## Pm-3n Nb<sub>3</sub>Au(111) on a R-3m nickel bromide (0001) substrate
r2SCAN+rVV10 results
remark: this method failed a lab check: work of separation
work of separation: 1.00 J/m²

## I4/m Nb<sub>4</sub>N<sub>5</sub>(100) on a Fm-3m copper(100) substrate, coincidence cell 4
r2SCAN+rVV10 results
work of separation: 2.00 J/m²
shortest distance across: 1.93 Å
contact potential: -1.45 eV

## P3<sub>1</sub>21 selenium(10-10) on a C2/m manganese phosphorus trisulfide (001) substrate
r2SCAN+rVV10 results
work of separation: 0.209 J/m²
shortest distance across: 3.37 Å
interface dipole: 0.0909 eV

## F-43m silicon carbide (110) on a R-3m RbHoO<sub>2</sub>(10-14) substrate, coincidence cell 2
r2SCAN+rVV10 results
work of separation: 1.42 J/m²
shortest distance across: 1.67 Å
interface dipole: 3.40 eV

## F-43m gallium arsenide (110) on a Fd-3m magnesium aluminate (110) substrate
r2SCAN+rVV10 results
work of separation: 1.13 J/m²
shortest distance across: 1.94 Å
interface dipole: 1.25 eV

## P-6m2 tungsten mononitride (0001) on a R3m germanium telluride (11-20) substrate
r2SCAN+rVV10 results
remark: this method failed a lab check: work of separation
work of separation: 3.00 J/m²

## Fm-3m lutetium nitride (100) on a F-43m indium phosphide (110) substrate
r2SCAN+rVV10 results
work of separation: 0.666 J/m²
shortest distance across: 2.37 Å
interface dipole: -1.34 eV

## R-3m boron suboxide (01-12) on a Pcca BiGaO<sub>3</sub>(001) substrate
r2SCAN+rVV10 results
work of separation: 2.50 J/m²
shortest distance across: 1.42 Å
interface dipole: 0.310 eV

## Pnma PrScO3(001) on R-3m SrCN2(01-12), fit 2
r2SCAN+rVV10 results
work of separation: 1.20 J/m²
shortest distance across: 2.42 Å
interface dipole: 1.17 eV

## Im-3m Cs(110) on Cmce CoGe2(201)
r2SCAN+rVV10 results
work of separation: 0.930 J/m²
shortest distance across: 3.45 Å
contact potential: -2.76 eV

## R-3m calcium cyanamide (01-12) on an Imma Ca<sub>3</sub>GeO(121) substrate, coincidence cell 2
r2SCAN+rVV10 results
work of separation: 0.763 J/m²
shortest distance across: 2.42 Å
interface dipole: -0.294 eV

## Ia-3 yttrium oxide (110) on a F-43m aluminum phosphide (110) substrate
r2SCAN+rVV10 results
work of separation: 2.12 J/m²
shortest distance across: 1.78 Å
interface dipole: -2.96 eV

## I-42d silica(001) on a P6<sub>3</sub>mc cadmium bromide (0001) [4H polytype] substrate
r2SCAN+rVV10 results
work of separation: 0.674 J/m²
shortest distance across: 2.19 Å
interface dipole: 2.28 eV

## P6<sub>3</sub>mc cadmium selenide (10-10) on a Fm-3m lead sulfide (111) substrate
r2SCAN+rVV10 results
work of separation: 0.519 J/m²
shortest distance across: 2.62 Å
interface dipole: 1.06 eV

## Pm-3m potassium tantalate (100) on a Fd-3m silicon(110) substrate, coincidence cell 2
r2SCAN+rVV10 results
work of separation: 1.13 J/m²
shortest distance across: 1.67 Å
interface dipole: -2.95 eV

## P-4m2 AlInAs<sub>2</sub>(100) [zincblende (110)] on an Ibam Ba<sub>2</sub>ZnAs<sub>2</sub>(110) substrate, coincidence cell 2
r2SCAN+rVV10 results
work of separation: 0.750 J/m²
shortest distance across: 2.49 Å
interface dipole: 2.13 eV

## P6<sub>3</sub>/mmc Ti<sub>2</sub>AlC(0001) on a P4/nmm NaMgAs(001) substrate
r2SCAN+rVV10 results
remark: this method failed a lab check: work of separation
work of separation: 0.601 J/m²

## Ga-terminated Ti<sub>2</sub>GaC(0001) (211 MAX structure) with a titanium nitride (001) overlayer
r2SCAN+rVV10 results
work of separation: 1.52 J/m²
work of adhesion (at most twice the metal's surface energy): 1.52 J/m²
contact angle: 98.6 degrees
spacing: 2.39 Å

## I4<sub>1</sub>md niobium arsenide (103) on a P6<sub>3</sub>/mmc ruthenium(10-11) substrate, coincidence cell 3
r2SCAN+rVV10 results
work of separation: 3.73 J/m²
shortest distance across: 2.29 Å
contact potential: -0.195 eV

## Fd-3m ZrW<sub>2</sub>(111) on a C2/m manganese phosphorus trisulfide (001) substrate
r2SCAN+rVV10 results
remark: this method failed a lab check: work of separation
work of separation: 3.00 J/m²

## I4/mcm dizirconium silicide (211) on a Fm-3m aluminum(110) substrate
r2SCAN+rVV10 results
work of separation: 2.74 J/m²
shortest distance across: 2.52 Å
contact potential: -0.109 eV

## Fm-3m platinum(110) on a Pnnm indium monosulfide (100) substrate
r2SCAN+rVV10 results
remark: this method failed a lab check: work of separation
work of separation: 1.98 J/m²

## P6<sub>3</sub>/mmc titanium(10-11) on a Fm-3m scandium arsenide (100) substrate
r2SCAN+rVV10 results
work of separation: 2.99 J/m²
shortest distance across: 2.59 Å
contact potential: -0.120 eV

## P4<sub>2</sub>/mnm titanium dioxide (100) on a P6<sub>3</sub>/mmc BaAgP(10-12) substrate, coincidence cell 2
r2SCAN+rVV10 results
work of separation: 1.06 J/m²
shortest distance across: 2.41 Å
interface dipole: 2.00 eV